We ran HSE06 on monoclinic K2YPuTe4 in P2/m, no. 10 and found that its calculated band gap is 1.94 eV.
When rhombohedral La3Co7C2 in R-3m, no. 166 is calculated with r2SCAN, the shear modulus is 58.0 GPa, the Young's modulus is 150 GPa, the Poisson ratio is 0.29, the density is 8.72 g/cm³, the hydrostatic bulk modulus is 122 GPa and the universal anisotropy index is 0.57.